Calculated properties

| Compound | Symmetry | Theory | Magnetic moment [μB per atom] |
|---|---|---|---|
| gallium nitride | #223 | DFT-HSE06 | 0.0 |
| ThHfO4 | P21/c | DFT-HSE06 | 0.0 |
| SrCa4Se3 | #107 | DFT-PBEsol | 0.0 |
| Mg3SbAs | P3m1 | r2SCAN+rVV10 | 0.0 |
| Be2Al2CSeS2 | #115 | DFT-r2SCAN | 0.0 |
| Sr3LaNi4H12 | #229 | DFT-r2SCAN | 0.0 |
| YSc2Au6 | Immm | DFT-r2SCAN | 0.0 |
| NaZn2Bi2 | P-3m1 | r2SCAN+rVV10 | 0.0 |
| HgGa2O4 | #62 | DFT-r2SCAN | 0.0 |
| LaIrAs | #109 | DFT-r2SCAN | 0.0 |
| LiTiNbO5 | #87 | DFT-r2SCAN | 0.0 |
| ZnN2O2F4 | C2/m | r2SCAN+rVV10 | 0.0 |